Computed values

Th3NH5 (C2/c, No. 15)
functional: HSE06
calculated band gap: 0.0 eV

Sr5IrAu (C2/c, No. 15)
functional: r²SCAN
mean Bader charge (Sr): 1.05 e
mean Bader charge (Ir): -2.91 e
mean Bader charge (Au): -2.32 e

V6GaAl (Amm2, No. 38)
functional: r²SCAN
elastic constant (C11): 306 GPa
elastic constant (C12): 129 GPa
elastic constant (C13): 59.2 GPa
elastic constant (C22): 228 GPa
elastic constant (C23): 97.8 GPa
elastic constant (C33): 287 GPa

Pu2NCl3 (Iba2, No. 45)
functional: r2SCAN+U
mean Bader basin volume (Pu): 20.7 Å³
mean Bader basin volume (N): 14.6 Å³
mean Bader basin volume (Cl): 28.5 Å³

ScIn2Se4 (R-3m, No. 166)
functional: r2SCAN+rVV10
permittivity at 633 nm (ε1): 4.4
permittivity at 633 nm (ε2): 2.4

In6WO12 (R-3, No. 148)
functional: r²SCAN
field gradient Vzz (In): -14.3 ×10²¹ V/m²
field gradient's asymmetry (In): 0.61
quadrupole coupling size (In): 268 MHz
highest NQR line (In): 43.2 MHz
field gradient Vzz (W): 8.71 ×10²¹ V/m²
field gradient's asymmetry (W): 0.00

La4AsSeS2 (P2/m, No. 10)
functional: r2SCAN+rVV10
bulk modulus: 80 GPa

Bi2(SO4)3 (R-3c)
functional: r²SCAN
electrons per atom (filled shells, O 2p): 4.9
band centre from the valence band top (filled shells, O 2p): -3.12 eV